DFT results

Compound & Space group & Case & measured & Theory & Remark & Surface energy [J/m2] \\
\hline
rock-salt HfC & Fm-3m & (001) surface, 18.4 Å film & HfC (phase not stated): mean surface energy = 1.825 J/m² (1773 K, multiphase equilibrium) & LDA & doubtful: it includes the strain energy of another functional's geometry & 2.11 \\
FeCoPtNi & Pmm2, orthorhombic & (110) facet, 4.2 Å thick layer & - & EAM (force field) & - & 2.25 \\
TiMoN2 & P-3m1 & (10-10) surface, 9.8 Å film & - & AM05 & doubtful: it includes the strain energy of another functional's geometry & 2.11 \\
TiNb$_{2}$N$_{3}$ & Cmcm, orthorhombic & (010) facet, 22.9 Å thick layer & - & r²SCAN & - & 2.22 \\
TiB & Pnma & (001) surface, 9.1 Å film & - & PET-OMAD-S (machine-learned potential) & - & 3.10 \\
face-centered cubic metallic silver & - & (001) facet, 12.2 Å thick layer & Ag (Fm-3m): mean surface energy = 1.1 J/m² (at the melting point) & EAM (force field) & - & 0.70 \\
GaCl$_{2}$ (digallium tetrachloride) & Pnna, orthorhombic & (001) facet, 4.7 Å thick layer & - & PET-MAD-S 1.6 (machine-learned potential) & - & 0.06 \\
NaAlSi & P4/nmm, tetragonal & (100) facet, 16.4 Å thick layer & - & RPBE & doubtful: it includes the strain energy of another functional's geometry & 0.51 \\
InGaAlAs3 & Imm2 & (010) surface, 8.3 Å film & - & LDA & doubtful: it includes the strain energy of another functional's geometry & 0.77 \\
HfTaO$_{4}$ & P4/mmm, tetragonal & (101) facet, 5.8 Å thick layer & - & PBEsol & - & 1.07 \\
B$_{2}$AsSb & R3m, rhombohedral & (11$\bar{2}$0) facet, 5.3 Å thick layer & - & PET-OMat-S (machine-learned potential) & - & 1.19 \\
ZrGeTe & P4/nmm, tetragonal & (100) facet, 3.8 Å thick layer & - & PBEsol & doubtful: it includes the strain energy of another functional's geometry & 0.96 \\
cubic dimagnesium germanide & - & (311) facet, 9.6 Å thick layer & - & PBEsol+D3(BJ) & - & 1.53 \\
Rb$_{2}$PtS$_{2}$ & Immm, orthorhombic & (100) facet, 5.5 Å thick layer & - & PET-MAD-S 1.6 (machine-learned potential) & - & 0.94 \\
CoNiCu & P3m1, trigonal & (11$\bar{2}$0) facet, 4.9 Å thick layer & - & PBEsol & - & 2.49 \\
BaMnAu2 & P4/mmm & (110) surface, 4.9 Å film & - & MACE-MPA-0 (machine-learned potential) & - & 0.30 \\